Computed values

Na$_3$Li$_4$SrAg$_2$Mg$_2$Te$_8$ (space group C2/m, No. 12)
functional: r2SCAN meta-GGA
net magnetic moment μ: 0.00 μB/atom

Ti$_2$BN (space group I4$_1$/amd, No. 141), (112) surface plane
functional: r2SCAN meta-GGA
work function Φ: 3.58 eV

In$_{15}$IrTaV$_{15}$O$_{64}$ (space group P1, No. 1)
functional: HSE06 hybrid DFT
theoretical band gap E$_g$: 1.93 eV

Cd(OH)F (space group R3m, No. 160)
functional: r²SCAN+D4
density: 4.85 g cm⁻³
E$_{hull}$ (compound itself excluded from the hull): 38 meV atom⁻¹

ScPtAl (space group P6$_3$/mmc, No. 194)
functional: r2SCAN meta-GGA
formation enthalpy: -1.16 eV per atom

Nb2CBi2 (space group R-3m), (0001) surface
functional: r²SCAN+rVV10
work function Φ: 4.15 eV

Co$_5$(TeO$_6$)(TeO$_3$)$_2$ (space group P3, No. 143)
functional: r²SCAN+U+rVV10
bulk modulus: 59 GPa

Ca$_3$SnO (space group P6$_3$/mmc, No. 194), (30-31) surface plane
functional: r2SCAN meta-GGA
remark: perhaps lowered by a distortion
E$_{surf}$: 0.95 J/m²

Ga$_2$Si$_2$O$_7$ (space group C2/c, No. 15)
functional: a search for surface states (r²SCAN)
remark: may differ on a face or cut of like energy
theoretical part of the energy gap E$_g$ taken up by surface states: 0.63 eV
theoretical in-gap extent of occupied surface states above the bulk VBM: 0.08 eV
theoretical extent of unoccupied surface states into the band gap: 0.55 eV

BeInAl$_2$AsSe$_4$ (space group P1, No. 1)
functional: r2SCAN meta-GGA
net magnetic moment μ: 0.00 μB/atom

Cu2Nb2Se3S (space group P21/m)
functional: r²SCAN+rVV10
theoretical band gap E$_g$: 0.00 eV

BiVO$_4$ (space group I4$_1$/acd, No. 142)
functional: r2SCAN meta-GGA
bulk modulus: 75 GPa
experimental value: BiVO4 (C2/c): bulk modulus 150 GPa

Zr$_2$C (space group P-3m1, No. 164)
functional: r²SCAN+rVV10
formation enthalpy: -0.71 eV per atom

Mg$_4$MnO$_5$ (space group I4/m, No. 87)
functional: HSE06 hybrid DFT
theoretical band gap E$_g$: 4.10 eV

Ta$_4$NbRe$_2$Se$_2$ (space group I4/mmm, No. 139)
functional: rev-vdW-DF2
formation enthalpy: -0.37 eV per atom

PbPr6O4(PO4)4 (space group P-1)
functional: HSE06 hybrid DFT
static k value: 24.4